Computed values

tetragonal Au<sub>2</sub>CuIn (space group P4/mmm), in the Ni<sub>2</sub>CuIn lattice by DFT (LDA) → density of states within about 0.2 eV of the Fermi energy 0.245 states/eV per atom